DFT results

4-layer MoSe₂ with AbA BcB CbC BaB stacking, atomic planes listed from the bottom, A/B/C for anions and a/b/c for cations | LDA (remark: not checked against measurements) | electrostatic potential offset of layer 2 relative to layer 1 (averaged over each layer's atoms, layers labelled from the bottom) -52.2 mV | electrostatic potential offset of layer 3 relative to layer 2 (averaged over each layer's atoms, layers labelled from the bottom) -3.5 mV | electrostatic potential offset of layer 4 relative to layer 3 (averaged over each layer's atoms, layers labelled from the bottom) -79.0 mV
wurtzite gallium(III) nitride, nearest-neighbor V_{Ga}–B_{Ga} pair, charge -2, spin 1/2, about C1 symmetry, nucleus: Ga with 4 N at 1.93 to 1.99 Å, 4.36 Å from the atom with the most spin | r2SCAN on HSE06 geometries (remark: the isotropic part lacks core polarization; in a test radical the isotropic part was over 25% off the all-electron value) | isotropic hf interaction constant a of ⁶⁹Ga 39.8 MHz | axial hyperfine coupling constant b of ⁶⁹Ga (with A∥ = a + 2b) 7.13 MHz
[Pd(H₂O)₄]²⁺ + C₅H₇O₂⁻ = [Pd(C₅H₇O₂)(H₂O)₂]⁺ + 2 H₂O (aqueous), ligand, in any protonation state: acetylacetonate | PBE0-D3(BJ)/SMD//B3LYP-D4 with 12 explicit outer waters (remark: the same calculation in ωB97M-V/SMD missed its lab check; the method's mean absolute error on like measurements is 2.2 log units; a structure keeps a stray imaginary mode) | common logarithm of the equilibrium binding constant at 25 °C 17.0
reaction Pt(CH3)3Cp(g) + SiH2I2(g) → PtSi(s) + CpH(g) + 3/2 C2H4(g) + H2(g) + 2 HI(g) | RPBE//rev-vdW-DF2 (remark: this method missed its lab check, putting depositions too far uphill) | ΔE_elec of reaction -0.01 eV | reaction Gibbs energy at 200 °C with all gaseous species at partial pressures of 1 bar -2.43 eV | reaction Gibbs energy at 300 °C with all gaseous species at partial pressures of 1 bar -2.86 eV | reaction Gibbs energy at 400 °C with all gaseous species at partial pressures of 1 bar -3.29 eV